1. the transition state of the gas-phase ligand exchange ReF6 + AlH(CH3)2 → ReHF5 + Al(CH3)2F, doublet path, step 1 of 2: ωB97X-D3(BJ) d(Re–F) for the bond broken by the reaction 1.92 Å, Mayer bond order of the Re–F bond broken in the reaction 0.71, d(Al–H) for the bond broken by the reaction 1.62 Å, Mayer bond order of the Al–H bond broken in the reaction 0.79, d(Re–H) for the bond formed by the reaction 2.71 Å, Mayer bond order of the new Re–H bond made by the reaction 0.16